First-principles data

Crystal & Symmetry & System & Functional & Remark & Result \\
\hline
Br_Ir in Ir(100) (site depth 1.8 Å) & - & Br does not stay on-site when relaxed & BEEF-vdW on rescaled rev-vdW-DF2 geometries & the same calculation in rev-vdW-DF2 missed its lab check on pure metals; the real surface reconstructs, unlike this one; metastable, as the impurity lies over 1 eV lower away from the site & substitution energy of Br for Ir (Br referenced to gas-phase HBr minus ½ H$_2$, Ir to solid Ir) 4.05 eV; segregation energy relative to the equivalent site 3.8 Å below the surface (negative if this site is favored) -0.87 eV \\
fragmentation of Ti(CH3CH(CH2)CH3)I3 into TiI3 and CH3CH(CH2)CH3 (all adsorbed) on the aluminum-terminated (110) facet of Al3Ti & - & - & optB88-vdW//rev-vdW-DF2 & the same calculation in rev-vdW-DF2 missed its lab check; the program warned about an electronic state & intrinsic activation energy of the surface step, from the adsorbed reactant 0.38 eV \\
c-boron phosphide & - & Ta substitutional on B (Ta$_{\mathrm{B}}$), neutral defect with 2 unpaired electrons, concentration 1 × 10²⁰ cm⁻³ & HSE06 (partly with r2SCAN force constants) + T-matrix and Boltzmann transport & the same calculation in r2SCAN missed its lab check; leaves out scattering by the defect's spin or reorientation; from a small supercell, whose images affect the defect strongly & mean phonon-defect scattering rate τ⁻¹ at 1.5 THz from the mass perturbation V$_M$ alone 1.4 ns⁻¹; mean phonon-defect scattering rate τ⁻¹ at 2 THz from the mass perturbation V$_M$ alone 6.1 ns⁻¹; mean phonon-defect scattering rate τ⁻¹ at 3 THz from the mass perturbation V$_M$ alone 130 ns⁻¹; mean phonon-defect scattering rate τ⁻¹ at 4 THz from the mass perturbation V$_M$ alone 720 ns⁻¹; mean phonon-defect scattering rate τ⁻¹ at 6 THz from the mass perturbation V$_M$ alone 80 ns⁻¹; mean phonon-defect scattering rate τ⁻¹ at 8 THz from the mass perturbation V$_M$ alone 71 ns⁻¹ \\
reaction 4 CoAl(s) + Co(iPr-dad)2(g) → 4 AlN(s) + 5 Co(s) + 8 C(s) + 8 CH4(g) & - & iPr-dad: 1,4-diisopropyl-1,4-diazabutadiene & RPBE//rev-vdW-DF2 & this method missed its lab check, putting depositions too far uphill & electronic energy of reaction -11.36 eV; reaction free energy ΔG(T = 200 °C, p$_i$ = 1 bar for each gas) -16.14 eV; reaction free energy ΔG(T = 300 °C, p$_i$ = 1 bar for each gas) -16.98 eV; reaction free energy ΔG(T = 400 °C, p$_i$ = 1 bar for each gas) -17.81 eV \\
aqueous cleavage of the Si-N bond of Si(NH2)2-NH in the ring Si(NH2)2NH(SiH2NH)2 (a cluster model of silicon nitride) by water & - & +3 explicit H2O, pure H2O, associative & ωB97M-V/SMD//B3LYP-D4 & this method missed its lab check; the change with temperature is unreliable; ωB97M-V's Si-N barriers are far below those from measured etch rates & effective activation Gibbs energy at 80 °C (maximum rise above the lowest preceding minimum, reactants included) 88.4 kJ/mol; decadic logarithm of the Eyring–Polanyi rate per bond in s⁻¹ at 80 °C in neat water -0.2; effective activation Gibbs energy at 160 °C (maximum rise above the lowest preceding minimum, reactants included) 102.5 kJ/mol; decadic logarithm of the Eyring–Polanyi rate per bond in s⁻¹ at 160 °C in neat water 0.6 \\
magnesium-doped ZrO$_2$ in the polar Pca2_1 phase, Mg on 3.12% of cation sites with compensating V_O on 1.56% of O sites & - & epitaxially strained to the (111) plane of the polar phase at +2% biaxial strain, in its own lowest-energy orientation, single Zr$_{31}$MgO$_{63}$ SQS & PBEsol & not checked against measurements & energy relative to the polar o-phase (Pca2_1) film 0.0 meV per formula unit \\
Si$_{0.5}$Ge$_{0.5}$(100)-(2×1) surface, each dimer atom capped by one Cl & - & etch step (*Si)SiCl3 + HCl(g) → *SiH + SiCl4(g) (HCl breaking the last Si-Si back bond; once the site has reacted with 2 HCl), 1.22 nm^2 surface supercell & r2SCAN+rVV10 & includes the strain of a crowded layer; one random arrangement of the alloy & equilibrium length of the newly formed Si-H bond in the optimized product structure 1.48 Å \\
an isolated pair of neutral P and Ru atoms & - & lowest electronic state found, relative to the separate atoms & scalar-relativistic ωB97M-V & not checked against measurements & V(r = 0.5 Å) 1223.4 eV; V(r = 0.6 Å) 700.7 eV; V(r = 0.7 Å) 425.9 eV; V(r = 0.8 Å) 265.6 eV; V(r = 0.9 Å) 164.5 eV; V(r = 1 Å) 99.61 eV \\
the gas-phase reaction Ni(CH2CHCH2)2 → Ni + CH2CHCH2CH2CHCH2 & - & - & rev-vdW-DF2//PBE0-D3(BJ) & not checked against measurements; a ground state's spin is unsure & ΔH$_r$(T = 298 K) 364.3 kJ/mol \\
low-cristobalite SiO$_2$ (101) facet terminated by single silanols at 4.9/nm² & - & C atom (in a molecule with no bond to the surface; bonded to 2 H and 2 C) of intact adsorbed EtCOOH, at a coverage of 0.61/nm² & r2SCAN ΔSCF on r2SCAN+rVV10 geometries & not checked against measurements & core-level C 1s binding-energy shift (relative to C bonded to 2 H and 2 C in gaseous EtCOOH) -0.31 eV; initial-state part of the C 1s shift (relative to C bonded to 2 H and 2 C in gaseous EtCOOH) 0.38 eV; final-state (screening) part of the C 1s shift (relative to C bonded to 2 H and 2 C in gaseous EtCOOH) -0.69 eV \\
amorphous In-Ga oxide (In:Ga = 1:5) & - & In atom (neighbours O at 2.09, 2.12, 2.17, 2.22, 2.24 and 2.32 Å; nearest metal Ga at 3.21 Å; 3.74 Å from the defect) at an O vacancy holding one H (charge 0; as H on metal; the missing O was bonded to 1 In and 2 Ga; nearest metals In at 1.9 Å, Ga at 2.0 Å, Ga at 2.3 Å, Ga at 3.2 Å and Ga at 3.6 Å) & LAK on r2SCAN geometries & a learned potential made the glass; this form is never the stable one in HSE06 & integrated s spin density within the atom's PAW sphere -0.001 electrons; atomic p spin population (PAW sphere) -0.001 electrons; local d spin magnetization in the PAW sphere 0.000 electrons \\
amorphous HfO2 with 6.7 OH per nm² & - & reaction Hf(NMe2)4 → HfC8H24N4(H)* (in which the surface's O-H bond parts, with what it took from the surface in brackets; Hf(NMe2)4 = tetrakis(dimethylamido)hafnium) at a full inhibitor layer of aniline (bound by aniline + OH* → C6H6N* + H2O; 4.2 per nm²), less one molecule per cell,, 1.19 nm² cell, gas at 10 Pa & transition-state theory on rev-vdW-DF2//r2SCAN+rVV10 & not checked against measurements; from a constrained structure, not a true saddle; one patch of a glass that a learned potential made; the product can fall back, so it assumes a further step that takes 1 s; with estimated vibrations & base-10 logarithm of the per-site net rate in s⁻¹ at 150 °C, assuming no competing reactions -10.4; base-10 logarithm of the per-site net rate in s⁻¹ at 250 °C, assuming no competing reactions -12.4; base-10 logarithm of the per-site net rate in s⁻¹ at 350 °C, assuming no competing reactions -13.8 \\
Ba-doped SrTiO$_3$ perovskite (4 Ba replacing Sr per 8 f.u.) & - & one quasi-random cell, (001) film clamped to the lattice of SrVO3, space group P42mc, pseudocubic axes a ≤ b & PBEsol on r2SCAN+rVV10 geometries & not checked against measurements; for one orientation of the dopants & average Born effective charge of Ti along the a axis 6.90 e; ⟨Z*$_{bb}$⟩ of Ti 6.90 e; mean cc component of the Born effective charge tensor of Ti 4.74 e; average Born effective charge of O along the a axis -3.18 e; ⟨Z*$_{bb}$⟩ of O -3.18 e; mean cc component of the Born effective charge tensor of O -2.52 e \\
amorphous Al$_2$O$_3$ surface bearing 7.2 OH groups per nm² & - & reaction [C3H7O]* + Mo(CO)6 → [C3H7O]Mo(CO)5* + CO at a full inhibitor layer of isopropanol (bound by iPrOH + OH* → C3H7O* + H2O; 3.6 per nm²), less one molecule per cell,, simulation cell cross-section 1.11 nm² & ωB97M-V//r2SCAN+rVV10 & not checked against measurements; one patch of a glass that a learned potential made; the slab has a lower form & energy of the transition state with respect to the separated reactants 0.54 eV; activation energy from the adsorbed state 1.32 eV; reaction energy before product desorption, relative to the separated reactants 0.13 eV; reaction energy from the separated reactants to the separated products 0.14 eV \\
Ta(NMe2)5 adsorbed on Si(100)-(2×1), with one OH and one H on each dimer, and every OH on the same side of the row & - & non-dissociative adsorption, θ = 0.85 nm⁻² & r2SCAN+rVV10 & - & substrate deformation energy E$_{def}$,sub 0.19 eV; ΔE$_{def}$ of the adsorbate 0.73 eV; interaction energy between the distorted adsorbate and distorted surface -1.81 eV; nonlocal dispersion component of E$_{ads}$ -0.82 eV \\
hydrogenated amorphous silicon nitride (SiN:H) with 20% H (modelled as Si44N62H26) & - & reaction Si-H + H2S → Si-SH + H2 of one molecule with one Si-H bond, at one 1.47 Å bond picked for a low transition state, with the attacked Si bonded to 1 H and 3 N, and the leaving H to 1 Si & r2SCAN+rVV10 & the glass is a bond-switching model & ZPE(pre-reaction complex) − ZPE(free molecule) − ZPE(empty glass) 0.05 eV; ZPVE correction to the reaction energy (free molecule and guest-free glass as reactants, by-product released to the gas phase) -0.10 eV \\
Al(N(CH3)2)(acac) adsorbed on Al-terminated θ-CuAl2(001) & - & acac: acetylacetonate & RPBE//rev-vdW-DF2 & the same calculation in rev-vdW-DF2 missed its lab check & ΔE$_{form}$, energy zero set by solid Al and CH$_4$, H$_2$O, NH$_3$ and H$_2$ gases 6.24 eV \\
gaseous HfCpCl2⁻ & - & anion of: dichloro(cyclopentadienyl)hafnium & ωB97M-V//ωB97X-D3(BJ) & a ground state's spin is unsure & ground-state multiplicity 1 \\
tetragonal (P42/nmc) ZrO$_2$ co-doped with La on 6.25% and Si on 3.12% of the cation sites, with compensating vacancies on 1.56% of the O sites & - & zero pressure, one Zr$_{29}$La$_2$SiO$_{63}$ SQS & r2SCAN+rVV10 & this method missed its lab check & relative energy with respect to the ferroelectric Pca2_1 phase -41.4 meV per formula unit \\
polar orthorhombic (Pca21) HfO2 with Al on 12.5% of the cation sites and compensating vacancies on 3.12% of the O sites & - & (001) film at +2% biaxial strain, one quasi-random Hf28Al4O62 cell & r2SCAN+rVV10 & a more distorted form of the stress-free polar phase is lower & average effective coordination number of Al 4.9; mean bond length around Al 1.894 Å; average effective coordination number of Hf 6.1; mean bond length around Hf 2.117 Å; average effective coordination number of O 3.0; mean bond length around O 2.083 Å \\
orthorhombic TiSi$_2$ (titanium disilicide) & Fddd & Fe substitutional on Si (Fe$_{\mathrm{Si}}$), a < b < c axis setting & RPBE & - & Fe defect site moment along the supercell's total magnetic moment 2.33 Bohr magnetons \\
monoclinic PtF$_5$ (platinum pentafluoride) & P2$_1$/c & - & rev-vdW-DF2 & not checked against measurements; open d shells are described poorly without a U & harmonic formation free energy at 200 °C relative to solid Pt and gaseous F$_2$ at 1 bar -0.889 eV/atom; harmonic formation free energy at 300 °C relative to solid Pt and gaseous F$_2$ at 1 bar -0.824 eV/atom; harmonic formation free energy at 400 °C relative to solid Pt and gaseous F$_2$ at 1 bar -0.760 eV/atom \\
NiSi & Pnma & MnP-type structure, axes b < a < c, in tension along [100], other stresses relaxed & r2SCAN & not checked against measurements; not well converged with the k-mesh, so an early peak may not be real; the crystal gives way abruptly & engineering tensile strain at peak stress 4.1 % \\
aqueous cleavage of the Si-O bond of Si(CH3)3-OSi(OH)3 (a cluster model of a silylated oxide or low-k film) by water (helped by H2SO4) & - & extra explicit H2O: 3, etchant: 1 mol/L, preassociated, pathway: direct, no adduct & ωB97M-V/SMD//B3LYP-D4 & this method missed its lab check; the change with temperature is unreliable & effective activation Gibbs energy at 80 °C (maximum rise above the lowest preceding minimum, reactants included) 93.2 kJ/mol; per-bond log10 TST rate (rate in s⁻¹) for 1 M preassociated etchant at T = 80 °C -0.9; effective activation Gibbs energy at 160 °C (maximum rise above the lowest preceding minimum, reactants included) 108.2 kJ/mol; per-bond log10 TST rate (rate in s⁻¹) for 1 M preassociated etchant at T = 160 °C -0.1 \\
amorphous HfOF2 & - & ligand transfer F* + SiCl4 → Cl* + SiFCl3, which hands Cl to a top Hf atom (originally bonded to 6 F), 1.39 nm² cell & r2SCAN+rVV10 & one site of one small amorphous model & Bader charge of the reacting F at the TS -0.85 e; Bader charge of the reacting Si at the TS 3.04 e; Bader charge of the reacting Cl at the TS -0.67 e \\
amorphous ternary oxide containing indium and gallium in a mole ratio of 1 to 1 & - & O atom (bonded to 2 In and 1 Ga; 3.19 Å from the defect) at an O vacancy (charge 0; the missing O was bonded to 1 In and 2 Ga; nearest metals Ga at 1.6 Å, In at 1.6 Å, Ga at 2.7 Å, Ga at 3.0 Å and In at 3.2 Å) & r2SCAN & not checked against measurements; a learned potential made the glass; with the core hole its sign may differ & initial-state contribution to the O 1s binding energy shift from the average over O atoms in the defect-free film -0.34 eV; defect-induced initial-state shift in the O 1s binding energy of the same atom 0.06 eV \\
layer of O adatoms on the (10$\bar{1}$1) surface of Ru & - & cell cross-section 0.93 nm^2 & rev-vdW-DF2 & the surface itself rearranges; at best metastable in rev-vdW-DF2; a forced packing, past saturation; may be far too high, as forms that rebuild the surface were set aside & adsorbate formation energy averaged over the layer, 17.3 nm⁻², with the chemical potential set by O$_2$(g) -1.80 eV \\
gaseous IrBr⁻ & - & quartet, anion of: iridium monobromide & ωB97X-D3(BJ) & a ground state's spin is unsure & charge on the Ir atom from Hirshfeld population analysis (HPA) -0.53 e; charge on the Br atom from Hirshfeld population analysis (HPA) -0.47 e; net Hirshfeld spin population at the Ir site 2.80; net Hirshfeld spin population at the Br site 0.20 \\
F-covered Al(111) at a coverage of 14.5 F atoms/nm², starting from the clean surface & - & 0.83 nm^2 surface supercell & r2SCAN+rVV10 & a rebuilt layer, which a real surface needn't reach & mean Bader charge before modification of surface Al bonded to 1 F of the added atoms 0.01 e; average Bader charge on surface Al atoms with 1 added F, after surface modification 0.42 e; pre-modification average Al–Al back-bond distance (bonds that remain unbroken) at surface Al sites that bind 1 added F 2.836 Å; average length of the unbroken Al–Al back bonds after surface modification, for surface Al atoms with 1 added F attached 2.818 Å \\
amorphous 4:1:1 indium-gallium-zinc oxide & - & O atom (bonded to 3 In; 2.66 Å from the defect) at an O vacancy holding two H (charge 0; as two H on metals; the missing O was bonded to 4 In; nearest metals In at 2.2 Å, In at 2.2 Å, In at 2.2 Å, In at 2.3 Å and In at 3.7 Å) & r2SCAN & not checked against measurements; a learned potential made the glass; includes a lasting rearrangement of the glass; with the core hole its sign may differ & initial-state contribution to the O 1s binding energy shift from the average over O atoms in the defect-free film -0.53 eV; defect-induced initial-state shift in the O 1s binding energy of the same atom -0.59 eV \\
amorphous Si2N2O with 1.7 NH2, 3.4 OH and 3.4 NH per nm² & - & reaction N-H* + MoCl5 → N-MoCl4* + HCl at a full inhibitor layer of (dimethylamino)trimethylsilane (bound by SiMe3(NMe2) + H* → SiC3H9* + C2H7N; 2.5 per nm²), 1.18 nm² cell & r2SCAN+rVV10 & one patch of a glass that a learned potential made; the slab has a lower form & transition-state Mo–N distance (reacting atoms) 2.13 Å; d$_{short}$(N-H) of the reacting pairs at the TS 1.27 Å; longer reacting N-H distance at the transition state 1.37 Å; transition-state Mo–Cl distance (reacting atoms) 2.32 Å; transition-state H–Cl distance (reacting atoms) 2.69 Å \\
HfO$_2$ in the polar orthorhombic Pca2_1 structure with La replacing 6.25% and Sc replacing 6.25% of the cations, charge-balanced by vacancies on 3.12% of the O sites & - & zero pressure, one Hf$_{28}$La$_2$Sc$_2$O$_{62}$ SQS & r2SCAN & not checked against measurements & VRH bulk modulus 193 GPa; shear modulus (Voigt–Reuss–Hill average) 99 GPa \\